Simulation summary

| formula | symmetry | system | functional | result |
|---|---|---|---|---|
| RaRhGe | Pnma | (001) surface | DFT (r2SCAN) | specific surface energy 0.39 J/m² |
| Pt4BiP6 | C2/c | - | DFT (r2SCAN) | ΔEf -0.67 eV per atom |
| CsCl-type LaTl | Pm-3m | (111) surface | DFT (PBE) | specific surface energy 0.76 J/m² |
| cerium-doped {Ca8Lu3Y1}[Hf8](Al12)O48 garnet | - | - | DFT (PBEsol) | a_host 12.365 Å |
| GaN: GaN with 1 C, 1 Mg and 1 H added, and 1 Ga and 1 N removed, in charge state −1, structure 73acf5 | - | - | Our DFT code (PBEsol) | E − E_initial -1.64 eV |
| ThBe2 | P6/mmm | - | DFT (r2SCAN) | cell volume per atom 18.0 Å³/atom |
| H2N–Si(O)–O–Si–NH2 dimers at −1% strain | - | - | VASP (PBE, initial state) | core-level shift (CLS) of N 1s -0.02 eV; Si 2p CLS (left atom) 0.81 eV |
| HO-Si(O)-CH2-Si-NH2 dimer configuration at an applied strain of −1% | - | - | DFT (PBE) | strain plus steric repulsion energy 1.09 eV per dimer; ionization energy EI 3.51 eV |